DFT results

## diamond cubic silicon [#227], Bi–Te complex (Bi$_{\mathrm{Si}}$–Te$_{\mathrm{Si}}$), charge 0, spin 1/2, about C3v symmetry, nucleus: Si with 4 Si at 2.35 to 2.36 Å, 3.87 Å from the atom with the most spin, mean of 3 alike
HSE06 results
remark: probably depends on the cell's size; the isotropic part lacks core polarization
A$_{iso}$(²⁹Si): -7.81 MHz
axial spin-dipolar term b of the ²⁹Si A-tensor (A∥ = a$_{iso}$ + 2b): -0.82 MHz

## 4H-SiC [P63mc], Pd on Si's site, 4H polytype, charge -2, spin 1, on the hexagonal site of Si, about C3v symmetry, nucleus: Si with 4 C at 1.81 to 1.91 Å, 3.1 Å from the atom with the most spin, mean of 3 alike
HSE06 results
remark: the ground state is unsure; the isotropic part lacks core polarization
A$_{iso}$(²⁹Si): 6.15 MHz
axial spin-dipolar term b of the ²⁹Si A-tensor (A∥ = a$_{iso}$ + 2b): -0.41 MHz